Computed values

* lead zirconate titanate 50/50 [R3m], Co at the Ti position (CoTi): hybrid DFT (HSE06) d$_{min}$(Co–O), q = +3 1.93 Å, displacement of Co from the lattice site in charge state +3 0.18 Å, d$_{min}$(Co–O), q = -1 1.81 Å, displacement of Co from the lattice site in charge state -1 0.10 Å, d$_{min}$(Co–O), q = -2 2.06 Å, displacement of Co from the lattice site in charge state -2 0.09 Å